Calculations on Ta₂VC₃ in I4/mmm (-0.75% (001) biaxial strain) with DFT-PBEsol yield a calculated band gap of 0.00 eV.
With DFT-PBEsol, we obtain for thortveitite-type indium disilicate (in the Y₂Si₂O₇ lattice) a calculated band gap of 2.15 eV.
Experiment gives unstrained SiC (4H, P63mc) a band gap of 3.23 eV (300 K). Calculations on SiC (silicon carbide) in Amm2 (+3% (001) biaxial strain) with GW (G0W0 from PBE) yield a calculated band gap of 0.92 eV.
Calculations on Ba₂SnTiO₆ in Pmm2 (in the Pb₂SnTiO₆ lattice) with DFT-r2SCAN yield a calculated band gap of 2.46 eV.